Simulation summary

- bixbyite In2O3 [Ia-3, cubic], interstitial F atom neighboring substitutional Zn on the In site (F_i–Zn_In), charge -1, spin 1/2, on the In site with 6 O at a mean 2.18 Å, about C1 symmetry, nucleus: In with 1 F at 2.15 Å and 6 O at 2.15 to 2.28 Å, 2.2 Å from the atom with the most spin: DD-PBE0 on HSE06 geometries ¹¹⁵In nuclear quadrupole coupling constant -100 MHz, Voronoi spin population of the atom -0.004 electrons